Calculated properties

Q: What does HSE06 give for NpCl₃F (space group C2/m, no. 12)?
A: The calculated least direct gap is 3.13 eV.

Q: What does HSE06 give for CdAs (space group Pbca, no. 61)?
A: The calculated least direct gap is 0.85 eV and the calculated band gap with spin-orbit coupling is 0.62 eV.

Q: What does HSE06 give for platinum monobromide (PtBr) (space group R3̄m, no. 166)?
A: The calculated least direct gap is 1.33 eV, the calculated band gap with spin-orbit coupling is 1.10 eV and the calculated least direct gap with spin-orbit coupling is 1.30 eV.

Task: estimate the HSE06 result for (C₄H₄N₂)(C₆H₂O₂F₄) (space group P1̄, no. 2).
Answer: calculated least direct gap 3.21 eV and calculated band gap with spin-orbit coupling 2.86 eV

Q: What does HSE06 give for Sr₄Nb₂O₉ (space group Immm, no. 71)?
A: The calculated least direct gap is 4.36 eV and the calculated band gap with spin-orbit coupling is 4.35 eV.

Q: What does HSE06 give for Zn2NF (space group I-42d)?
A: The calculated least direct gap is 2.44 eV and the calculated band gap with spin-orbit coupling is 2.34 eV.
Experiment gives Zn2NF (phase not stated) a band gap of 2.8 eV.

Task: estimate the HSE06 result for In₂SnTeO₈ (space group Cmmm, no. 65).
Answer: calculated least direct gap 2.45 eV, calculated band gap with spin-orbit coupling 2.45 eV and calculated least direct gap with spin-orbit coupling 2.45 eV

Task: estimate the HSE06 result for Nd₃VO₄Se₃ (space group Pm, no. 6) (remark: 4f levels left out).
Answer: calculated least direct gap 2.25 eV

Q: What does HSE06 give for RbNaPaBr₆ (space group P3̄1c, no. 163)?
A: The calculated least direct gap is 3.39 eV.

Q: What does HSE06 give for HfIrCuSn (space group F4̄3m, no. 216)?
A: The calculated least direct gap is 1.43 eV, the calculated band gap with spin-orbit coupling is 0.69 eV and the calculated least direct gap with spin-orbit coupling is 1.42 eV.

Task: estimate the r2SCAN+rVV10 result for C₁₂H₁₀N₂O₄S (space group P1̄, no. 2).
Answer: calculated least direct gap 2.35 eV

Q: What does HSE06 give for CrVO4-type titanium(III) phosphate (space group Cmcm, no. 63)?
A: The calculated least direct gap is 3.29 eV.

Q: What does HSE06 give for TlPuSe₂ (space group P6₃/mmc, no. 194)?
A: The calculated least direct gap is 2.55 eV.

Task: estimate the HSE06 result for Cs₂SnOS₂ (space group C2/m, no. 12).
Answer: calculated least direct gap 3.50 eV, calculated band gap with spin-orbit coupling 3.50 eV and calculated least direct gap with spin-orbit coupling 3.51 eV

Task: estimate the HSE06 result for NbS₂F₂ (space group P1̄, no. 2).
Answer: calculated least direct gap 2.71 eV and calculated band gap with spin-orbit coupling 2.63 eV

Task: estimate the HSE06 result for AgNb₂F₁₁ (space group Ibam, no. 72).
Answer: calculated least direct gap 4.17 eV, calculated band gap with spin-orbit coupling 3.97 eV and calculated least direct gap with spin-orbit coupling 4.02 eV